## gaseous RuF2Cl⁺, quintet, cation of: chlorodifluororuthenium
r²SCAN-D4//ωB97X-D3(BJ) results
remark: a ground state's spin is unsure
ΔE(quintet → triplet) excluding zero-point energy: 0.19 eV

## Si(100)-(2×1), with one H on each dimer atom, band of the C-H stretch of CH2 bonded to C and N (the lower in wavenumber of 2 such; one mode per cell) at the reacting site after the step Si-H* + Hf(NEtMe)4 → Si-NEtMe* + HfH(NEtMe)3, 1.2 nm² cell
DFT-PBEsol results
remark: the product may have lower forms
mean bond length ⟨r⟩ of the stretching bonds: 1.115 Å

## SiHCl3 adsorbed on Si-terminated C49-TiSi2(021) (axes a < c < b)
detailed balance with unit sticking on optB88-vdW//rev-vdW-DF2 results
remark: the same calculation in rev-vdW-DF2 missed its lab check on binding energies
log10(k_des/s⁻¹) at 200 °C: 11.8
log10(k_des/s⁻¹) at 300 °C: 12.4
log10(k_des/s⁻¹) at 400 °C: 12.8

## the reaction SiFCH3* → SiCH3* + F* on Si-terminated tetragonal MoSi2(112)
r²SCAN+rVV10//rev-vdW-DF2 results
remark: the same calculation in rev-vdW-DF2 missed its lab check
energy barrier for the surface reaction from the adsorbed initial state: 0.80 eV

## gaseous NbO(OH)2⁻, singlet, anion of: dihydroxooxoniobium
ωB97X-D3(BJ) results
shortest distance from the central niobium atom to a ligand oxygen atom: 1.726 Å
longest Nb(center)–O(ligand) distance: 1.968 Å
O-Nb-O bond angle (min.): 117 deg
largest angle subtended at Nb by two O atoms: 126 deg

## a-GaZnO (Ga:Zn = 5:1), O atom (bonded to 3 Ga; 3.98 Å from the defect) at an O vacancy holding two H (charge +2; as one H on metal and a hydroxyl; the missing O was bonded to 2 Ga and 2 Zn; nearest metals Ga at 1.8 Å, Zn at 2.2 Å, Ga at 2.3 Å, Zn at 2.5 Å and Ga at 3.2 Å)
DFT (r2SCAN) results
remark: not checked against measurements; a learned potential made the glass; without the cell's charged background, about 0.2 eV higher per unit of positive charge; with the core hole its sign may differ
initial-state contribution to the O 1s binding energy shift from the average over O atoms in the defect-free film: 0.06 eV
O 1s binding energy shift in the initial-state approximation, relative to the same atom without the defect: 0.26 eV

## gas-phase dissociation triaz → CH3CHNNNCH(CH3)2 + CH3, parent molecule: the neutral radical of the 1,3-diisopropyltriazenido ligand
ωB97M-V//ωB97X-D3(BJ) results
remark: not checked against measurements
energy required to break the bond at T = 0 K: 1.15 eV

## a-Al2O3-coated a-InGaZnO4, Zn atom (bonded to 4 O at 1.94 to 2.06 Å; 2.3 Å from the defect's centre; 7.0 Å into the amorphous InGaZnO4 from the interface) at an O vacancy (charge 0; 6.4 Å into the amorphous InGaZnO4 from the interface) in a stack
r²SCAN ΔSCF on HSE06 geometries results
remark: atoms' shifts narrowly missed their lab check; one small model of the interface
core-level shift (CLS) of Zn 2p from its mean binding energy inside the pristine (defect-free) amorphous InGaZnO4: 0.05 eV

## vacuum-separated Hf0.5Zr0.5O2 (-101) slab containing 8 cation layers and constructed from the monoclinic structure (space group P21/c), alternating Hf/Zr planes, (2×1) surface cell, no adsorbates
PBEsol on r²SCAN+rVV10 geometries results
remark: not checked against measurements
surface formation energy (mean of both faces): 1.4 J m-2
energy difference E − E_m (m: bulk monoclinic P21/c phase): 383.3 meV per cation
abs. face-to-face vacuum-level offset: 0.00 eV

## Al_Hf point defect in Pca21-Hf0.5Zr0.5O2, located at the 90° domain wall (head-to-tail configuration, wall plane (011)), a twin that exchanges b and c, by the operation (a,c,b), cations ordered in planes that alternate along a, charge -1, defect at (0, 0, 0) of the non-polar parent's cell, one defect per 75 Å² of wall, wall moving with oxygen staying in its cation tetrahedron
r²SCAN+rVV10 results
remark: not checked against measurements
clean-wall barrier for an equal wall area: 0.067 eV

## NbPS [Immm], r2SCAN structure, axes a < b < c
PBEsol + Boltzmann transport with a constant mean free path results
remark: not checked against measurements
transverse ordinary magnetoresistance Δρ/ρ_0 (three-axis mean, B × mean free path = 100 T·nm): 1.7 %
transverse ordinary magnetoresistance Δρ/ρ_0 (three-axis mean, B × mean free path = 1000 T·nm): 55 %
longitudinal orbital MR ratio [ρ(B) − ρ(0)]/ρ(0) at Bℓ = 100 T nm, three-axis mean: 0.52 %
longitudinal orbital MR ratio [ρ(B) − ρ(0)]/ρ(0) at Bℓ = 1000 T nm, three-axis mean: 12 %

## bare W(110), inhibitor layer of hexamethyldisilazane (bound by SiMe3(NHSiMe3) → Si2C6H18N* + ½ H2), 1.48 nm² cell
RPBE//r²SCAN+rVV10 results
remark: r2SCAN+rVV10 missed its lab check on layers' densities and losses; a molecule has in effect broken; its electronic state is in doubt
coverage-dependent reaction energy per added molecule (2 to 2.7 molecules per nm²): 1.14 eV

## baddeleyite (zirconium dioxide), C(i), charge +2, C1 symmetry, local vibrational mode: the 2nd highest of 3, an asymmetric O-C-O stretch
DFT (r2SCAN) results
remark: its lab check passed, but had no case like this
vibrational frequency in the harmonic approximation: 1173 1/cm
harmonic vibrational wavenumber after ¹²C → ¹³C isotopic substitution of the defect's C: 1142 1/cm
harmonic wavenumber after ¹⁶O → ¹⁸O isotopic substitution of one oxygen atom 1.32 Å from the defect's carbon: 1158 1/cm

## HF/fluorinated α-Al2O3(0001), θ(HF) = 2.9 nm⁻², bridging F before adsorption 15.3 nm⁻², 1.37 nm² surface cell
r²SCAN+rVV10 results
remark: a rebuilt layer, which a real surface needn't reach
⟨Q_Bader⟩ for added F bound to 3 Al, the highest of which is more than 0.6 Å above it: -0.93 e
mean F–Al bond distance for added F coordinated to 3 Al and lying more than 0.6 Å below at least one of them: 1.949 Å

## zinc-blende AlAs [F-43m], vacancy of As next to interstitial H, in its lowest form at each charge
hybrid DFT (HSE06) results
remark: not checked against measurements
(0/-1) charge transition level above the VBM at -1.5% hydrostatic volume change: 1.837 eV
(0/-1) charge transition level above the VBM at +1.5% hydrostatic volume change: 1.845 eV
(0/-1) charge transition level above the VBM at -1% strain under uniaxial stress along [110], most favorable defect orientation: 1.791 eV
(0/-1) charge transition level above the VBM at +1% strain under uniaxial stress along [110], most favorable defect orientation: 1.779 eV

## AlN(10-10) (clean surface), surface Al atom (bonded to 3 N, and to Br of the adsorbate; 0.1 Å below the adsorbate-free surface's top heavy atom) beside intact adsorbed HBr, surface concentration Γ = 1.08 nm⁻²
r²SCAN ΔSCF on r²SCAN+rVV10 geometries results
remark: its lab check passed, but had no case like this; at best metastable, as a reacted form is lower
ΔBE(Al 2p3/2) vs. the substrate peak: 0.66 eV
initial-state contribution to the Al 2p3/2 core-level shift relative to the substrate peak: 0.55 eV
final-state component of the Al 2p3/2 CLS (referenced to the substrate line): 0.11 eV